Simulation summary

compound  space group  system  method  electronic density of states near the Fermi level (within about 0.4 eV) [states/eV per atom]
InGa3N2Sb2  R3m  neutral Sb-on-In antisite, 32-atom cell  optPBE-vdW  0.218
BaLaAl2O6  #225  scandium atom occupying a lanthanum lattice site (ScLa), 1 out of 4  TM  0.627